Mo(C6H6)2(g) + 4 SiHCl3(g) → MoSi2(s) + 2 C6H6(g) + 2 SiCl4(g) + 4 HCl(g)
functional: rev-vdW-DF2
remark: this method missed its lab check, putting depositions too far uphill
electronic reaction energy: 0.05 eV
reaction free energy with each gas at 1 bar (200 °C): -1.75 eV
reaction free energy with each gas at 1 bar (300 °C): -2.11 eV
reaction free energy with each gas at 1 bar (400 °C): -2.47 eV

reaction TiI4(g) + 4 SiHCl3(g) + 2 H2(g) → TiSi2(s) + 2 SiCl4(g) + 4 HCl(g) + 4 HI(g)
functional: optB88-vdW//rev-vdW-DF2
remark: this method missed its lab check, putting depositions too far uphill
electronic reaction energy: 6.52 eV
reaction free energy with each gas at 1 bar (200 °C): 4.63 eV
reaction free energy with each gas at 1 bar (300 °C): 4.28 eV
reaction free energy with each gas at 1 bar (400 °C): 3.93 eV

reaction MoH2(EtCp)2(g) + 2 (CH3)2NNH2(g) → Mo(s) + 2 CH3NCH2(g) + 6 C2H4(g) + 2 HCN(g)
functional: r2SCAN+rVV10//rev-vdW-DF2
remark: this method missed its lab check, putting depositions too far uphill
electronic reaction energy: 6.65 eV
reaction free energy with each gas at 1 bar (200 °C): 0.32 eV
reaction free energy with each gas at 1 bar (300 °C): -0.88 eV
reaction free energy with each gas at 1 bar (400 °C): -2.06 eV

the reaction Sc(N(CH3)2)3(g) + 3 Al(CH3)3(g) → Al3Sc(s) + 3 CH3NCH2(g) + 3 C2H6(g) + 3 CH4(g)
functional: optB88-vdW//rev-vdW-DF2
remark: this method missed its lab check, putting depositions too far uphill
electronic reaction energy: -0.67 eV
reaction free energy with each gas at 1 bar (200 °C): -2.83 eV
reaction free energy with each gas at 1 bar (300 °C): -3.28 eV
reaction free energy with each gas at 1 bar (400 °C): -3.71 eV